Computed values

crystal & system & theory & remark & result \\
\hline
Cl solute at the Σ5(210)[001] STGB in bcc Mo & solute on the most highly compressed Mo site, 0.89 nm² of boundary per solute atom & r2SCAN & this method missed its lab check & energy change on moving the solute from a substitutional site in bulk Mo to the segregation site -1.13 eV \\
interfacial Al at coincident Mo(110)/3C-SiC(111) (Si-terminated) & Γ = 1/0.84 atoms/nm², 6:5 interface supercell, twisted by 19.5°, SiC lattice strained 2.3% and 0.2% & RPBE & not checked against measurements; an idealized interface, with no sites tried inside the SiC & energy change on moving the solute from a substitutional site in bulk Mo to the most stable segregation site 0.10 eV \\
Re at the Mo(110)/TiN(111) coincidence interface with Ti-terminated TiN & Γ = 1/0.98 atoms/nm², 14:13 interface supercell, twisted by 0.8°, TiN lattice strained 0.2% and -2.7% & RPBE & not checked against measurements; an idealized interface, with no sites tried inside the TiN & energy change on moving the solute from a substitutional site in bulk Mo to the most stable segregation site -0.30 eV \\
Ta at the coincidence interface of Mo(110) with β-Si3N4(0001) & substituting on the most open Mo site, one solute atom per 1.05 nm², matched at 15:2 surface cells, rotated by 19.5°, Si3N4 strained by 3.6% and 1.5% & r2SCAN & not checked against measurements; an idealized interface, with no sites tried inside the Si3N4 & energy change on moving the solute from a substitutional site in bulk Mo to the segregation site -0.19 eV \\
Mg at the coincidence-site interface formed by joining Mo(110) to Ru(0001) & area per solute 1.05 nm², surface cell ratio 15:16, relative rotation 24.7°, residual Ru strain 3% / 0.9% & PBEsol & not checked against measurements; an idealized interface, with no sites tried inside the Ru & energy change on moving the solute from a substitutional site in bulk Mo to the most stable segregation site -0.35 eV \\